Calculated properties

| Compound | Space group | Case | Theory | Remark | Result |
|---|---|---|---|---|---|
| the reaction Ti(CH3)Cl3* → Ti(CH3)Cl2* + Cl* on Al-terminated Al3Ti(110) precovered with 3.6 CH3CH(CH2)CH3 per nm² | - | 1.4 nm² cell | optB88-vdW//rev-vdW-DF2 | the same calculation in rev-vdW-DF2 missed its lab check on clean surfaces' barriers; the barrier may be too high, as the path starts above the reactants' lowest state; DFT didn't follow the whole path | activation barrier from the adsorbed reactant 1.08 eV; energy of the transition state relative to the gas-phase reactant 0.30 eV |
| hydroxyl-covered wurtzite-type ZnO(0001) bearing 5.6 bridge-bonded OH groups per square nanometer | - | surface Zn atom (bonded to 4 O; 1.3 Å below the adsorbate-free surface's top heavy atom; one of 2 alike) beside the adsorbed product of the step O-H* + ZnMe2 → O-ZnMe* + CH4, surface coverage 0.92 nm⁻² | HSE06 ΔSCF on r²SCAN+rVV10 geometries | its lab check passed, but had no case like this; the slab has an unscreened polarization field; the slab's own field lowers the top's lines by roughly 0.2 eV against the substrate's; the product may have lower forms | core-level Zn 2p3/2 binding-energy shift (relative to the substrate's own line) 0.45 eV |
| cubic zinc-blende GaN with 4.17% of the cations substituted by Dy | - | no applied stress, one SQS realization with cell contents Ga46Dy2N48 | r²SCAN+rVV10 | - | volume per cation site 23.10 Å³ |
| amorphous In-Zn oxide (In:Zn = 1:5) | - | Zn atom (bonded to 4 O; 3.85 Å from the defect) at an O vacancy (charge +2; the missing O was bonded to 4 Zn; nearest metals Zn at 1.7 Å, Zn at 2.4 Å, Zn at 2.7 Å, Zn at 2.9 Å and In at 3.1 Å) | DFT (r2SCAN) | such values missed their lab check; a learned potential made the glass; includes a lasting rearrangement of the glass | quadrupole coupling C_Q of ⁶⁷Zn 29.8 MHz; field-gradient asymmetry η 0.18 |
| amorphous In-Ga-Zn oxide (In:Ga:Zn = 3:2:1) | - | O atom (of a hydroxyl; neighbours Ga at 1.93 Å (which has 5 O), In at 2.23 Å (6 O); H at 0.987 Å; 0.99 Å from the defect) at interstitial H (charge +1; as a hydroxyl; nearest metals Ga at 2.4 Å, In at 2.6 Å, Ga at 2.7 Å, Ga at 3.1 Å and Ga at 3.2 Å) | DFT (r2SCAN) | such values missed their lab check; a learned potential made the glass; includes a lasting rearrangement of the glass | quadrupole coupling C_Q of ¹⁷O 6.13 MHz; field-gradient asymmetry η 0.59 |
| orthorhombic rhodium silicide | Pnma, orthorhombic | bound C–vacancy pair, with the vacancy on the Rh site,, C (4 Si, 1 Rh neighbours), host Si moved off lattice sites, vacancy formation included, C vs. diamond, Rh vs. elemental Rh | RPBE on rescaled r²SCAN geometries | not checked against measurements | solution energy (without zero-point energy) 4.15 eV |
| cubic magnesia | Fm-3m, cubic | Ga–Sc defect pair (Ga(Mg)–Sc(Mg)), charge 0, atom: Ga with 6 O at 2.13 to 2.47 Å, part of the defect | PBEsol ΔSCF on r²SCAN geometries | such values missed their lab check, which had only other elements | core-level Ga 2p binding-energy shift (relative to Ga on Mg's site at charge +1) -1.98 eV |
| slab of Ge(111) whose top-layer atoms are each capped with one H | - | etch step (*Ge)GeH2Cl + H2O(g) → *GeH + GeH2Cl(OH)(g) (H2O breaking the last Ge-Ge back bond), lateral cell size: 1.25 nm² | r²SCAN+rVV10 | this method missed its lab check on barriers | activation barrier (from the adsorbed state) 1.60 eV; transition-state energy (relative to the separated reactants) 1.36 eV; reverse barrier (from the adsorbed products) 1.16 eV |